Simulation summary

RPBE run on PdAg₄Au₇ (space group P2/m) (remark: on (001)) finished: PZC (RPBE) = -0.13 V, EDL capacitance calculated with the RPBE functional = 14.6 μF/cm²